{"formula": "RhCu2", "sg": "P-3m1, No. 164", "xc": "BLYP", "density of states within about 0.2 eV of the Fermi level [states/eV per atom]": 0.806, "mean Fermi velocity [10⁵ m/s]": 3.951}
{"formula": "TiBiSe2", "sg": "P-6m2, No. 187", "xc": "BEEF-vdW", "density of states within about 0.2 eV of the Fermi level [states/eV per atom]": 0.405, "mean Fermi velocity [10⁵ m/s]": 5.541, "largest spin moment on one atom [μB]": 0.634}